First-principles data

With PBEsol, we obtain for a neutral missing rhodium atom (v_Rh) in Mg4RhGa in I4/mcm (24-atom supercell, referenced to the pure elements) (remark: doubtful) a formation energy of 1.99 eV.

Calculations on Ga6PSb2As3 in P1 with PBEsol yield a volume of 24.0 Å³/atom.

Calculations on Au2AgZn in P4/mmm with SCAN+rVV10 yield a theoretical band gap of 0.00 eV.

With PBEsol, we obtain for a strontium-for-barium substitution (Sr_Ba) (6-fold site) in Ba4RhO6 in I4/mmm (1/12 substitution) a substitution energy of -0.14 eV.